Calculations on an O atom (bonded to 1 In, 1 Ga and 2 Zn; 3.66 Å from the defect) at an O vacancy holding two H (charge 0; as two H on metals; the missing O was bonded to 1 In, 1 Ga and 2 Zn; nearest metals Ga at 1.9 Å, Zn at 2.1 Å, Zn at 2.1 Å, In at 2.4 Å and Zn at 3.3 Å) in amorphous In-Ga-Zn oxide (In:Ga:Zn = 2:1:3) with r2SCAN meta-GGA (remark: not checked against measurements; a learned potential made the glass; with the core hole its sign may differ) yield an initial-state chemical shift of the O 1s binding energy from its mean in the defect-free film of -0.12 eV and an initial-state contribution to the O 1s binding energy shift, referenced to the same atom with no defect present of -0.09 eV.

Calculations on an O atom (bonded to 1 In and 2 Ga; 2.84 Å from the defect) at an O vacancy holding one H (charge +1; as H on metal; the missing O was bonded to 4 Ga; nearest metals Ga at 1.8 Å, Ga at 2.0 Å, Ga at 2.2 Å, Ga at 2.2 Å and Ga at 3.3 Å) in a-In-Ga-O (cation ratio In:Ga = 1:2) with r2SCAN meta-GGA (remark: not checked against measurements; a learned potential made the glass; without the cell's charged background, about 0.2 eV higher per unit of positive charge; with the core hole its sign may differ) yield an initial-state chemical shift of the O 1s binding energy from its mean in the defect-free film of 0.83 eV and an initial-state contribution to the O 1s binding energy shift, referenced to the same atom with no defect present of 0.22 eV.

Calculations on an O atom (bonded to 3 Ga; 3.58 Å from the defect) at interstitial H (charge +1; as a hydroxyl; nearest metals Ga at 2.3 Å, Ga at 2.4 Å, Ga at 2.5 Å, Ga at 2.5 Å and Ga at 3.1 Å) in a-Ga-Zn-O (cation ratio Ga:Zn = 5:1) with r2SCAN meta-GGA (remark: not checked against measurements; a learned potential made the glass; without the cell's charged background, about 0.2 eV higher per unit of positive charge; with the core hole its sign may differ) yield an initial-state chemical shift of the O 1s binding energy from its mean in the defect-free film of 0.45 eV and an initial-state contribution to the O 1s binding energy shift, referenced to the same atom with no defect present of 0.36 eV.

Calculations on an O atom (bonded to 2 In and 1 Ga; 3.78 Å from the defect) at interstitial H (charge +1; as a hydroxyl; nearest metals Ga at 2.5 Å, Ga at 2.6 Å, In at 2.7 Å, In at 2.8 Å and In at 2.9 Å) in amorphous In-Ga oxide (In:Ga = 2:1) with r2SCAN meta-GGA (remark: not checked against measurements; a learned potential made the glass; without the cell's charged background, about 0.2 eV higher per unit of positive charge; with the core hole its sign may differ) yield an initial-state chemical shift of the O 1s binding energy from its mean in the defect-free film of -0.28 eV and an initial-state contribution to the O 1s binding energy shift, referenced to the same atom with no defect present of 0.08 eV.

With r2SCAN meta-GGA, we obtain for interstitial H (charge -1) in InGaZnO4 with an amorphous structure (remark: not checked against measurements; a learned potential made the glass; without the cell's charged background, about 0.2 eV higher per unit of positive charge; with the core hole its sign may differ; some sites aren't minima in HSE06; some sites include a lasting rearrangement of the glass; most sites probably have a lower form) an initial-state O 1s BE shift (avg. over O within 4 Å of the defect vs. same atoms without it, avg. of 63 sites) of -0.12 eV, an initial-state O 1s ⟨E_B(with defect) − E_B(without defect)⟩ over the same O atoms within 4 Å of the defect (minimum of 63 sites) of -0.26 eV and an O 1s core-level shift ΔE_B in the initial-state approximation, averaged over all O within 4 Å of the defect and referenced to those atoms without the defect (highest value among 63 sites) of 0.19 eV.

Calculations on an O atom (bonded to 4 Zn; 2.66 Å from the defect) at interstitial H (charge -1; as H on metal; nearest metals Zn at 1.7 Å, In at 1.9 Å, Zn at 2.6 Å, Zn at 2.8 Å and Zn at 3.2 Å) in a-In-Zn-O (cation ratio In:Zn = 1:3) with r2SCAN meta-GGA (remark: not checked against measurements; a learned potential made the glass; usually not the lowest form at this charge; without the cell's charged background, about 0.2 eV higher per unit of positive charge; with the core hole its sign may differ) yield an initial-state chemical shift of the O 1s binding energy from its mean in the defect-free film of -0.15 eV and an initial-state contribution to the O 1s binding energy shift, referenced to the same atom with no defect present of -0.05 eV.

Calculations on an O atom (bonded to 1 In, 1 Ga and 1 Zn; 3.17 Å from the defect) at an O vacancy (charge 0; the missing O was bonded to 1 In, 1 Ga and 1 Zn; nearest metals In at 1.4 Å, Zn at 1.9 Å, Zn at 2.7 Å, Ga at 3.1 Å and In at 3.4 Å) in a-In–Ga–Zn–O with cation ratio In:Ga:Zn = 4:2:3 with r2SCAN meta-GGA (remark: not checked against measurements; a learned potential made the glass; with the core hole its sign may differ) yield an initial-state chemical shift of the O 1s binding energy from its mean in the defect-free film of -0.33 eV and an initial-state contribution to the O 1s binding energy shift, referenced to the same atom with no defect present of -0.21 eV.

With r2SCAN meta-GGA, we obtain for an O atom (bonded to 4 In; 3.99 Å from the defect) at interstitial H (charge -1; as H on metal; nearest metals In at 1.9 Å, In at 2.3 Å, In at 2.9 Å, Ga at 3.1 Å and Ga at 3.4 Å) in a-In–Ga–Zn–O with cation ratio In:Ga:Zn = 10:1:1 (remark: not checked against measurements; a learned potential made the glass; usually not the lowest form at this charge; without the cell's charged background, about 0.2 eV higher per unit of positive charge; with the core hole its sign may differ) an initial-state chemical shift of the O 1s binding energy from its mean in the defect-free film of 0.23 eV and an initial-state contribution to the O 1s binding energy shift, referenced to the same atom with no defect present of 0.17 eV.